DFT results

According to r²SCAN+U, Al2Ni2NaGe2SbO12 (P-1) has a largest atomic moment of 1.69 μB, a magnetisation of 0.00 T and a lead of parallel spins over the best other order of -2 meV per magnetic atom. According to r²SCAN+rVV10, against HSE06's band edges, the point defect S_Br in Rb3As2Br9 (P-3m1) has a defect's acceptor level, above the valence-band top of 0.72 eV and a defect's deepest level, from the nearer band edge of 0.72 eV. According to r²SCAN, the (0001) surface of BiNa2SbO6 (R3) has an adsorption energy of H on an anion of -0.20 eV. At the r²SCAN level, the (101) surface of AlTaCo2 (P4/mmm) shows a work function of 4.04 eV. At the r²SCAN level, Pd16Hf5ScSi7 (P4/mmm) shows a shear modulus of 75 GPa and a Young's modulus of 198 GPa. According to r²SCAN+rVV10, MoBi31As16S32 (Pm) (remark: the magnetic order is undecided) has a largest atomic moment of 1.76 μB, a magnetisation of 0.02 T and a lead of parallel spins over the best other order of 0.0 meV per magnetic atom. At the r²SCAN level, Cu12Si (Im-3) shows a magnetic moment of 0.00 μB per atom. According to r²SCAN, SbSe2 (C2/m) has an electronic permittivity by r2SCAN of 14.26. At the r²SCAN level, NiCs5As2 (P-3m1) shows a mean surface energy of the equilibrium shape of 0.11 J/m², a share of the equilibrium shape on its main form of face of 49 %, a flatness of the equilibrium shape of 1.86, an elongation of the equilibrium shape of 1 and a formation energy of a 5 nm particle of -0.308 eV per atom. According to r²SCAN+rVV10, Ga7P7H3Cl3 (C2/m) has a volume of 19.9 Å³ per atom. At the r²SCAN+rVV10 level, HfBaN2 (P4/nmm) shows a volume of 17.7 Å³ per atom. At the r²SCAN level, CsScThBTe2 (P3m1) (remark: the magnetic order is undecided) shows a largest atomic moment of 0.39 μB, a magnetisation of 0.00 T and a lead of parallel spins over the best other order of -1 meV per magnetic atom.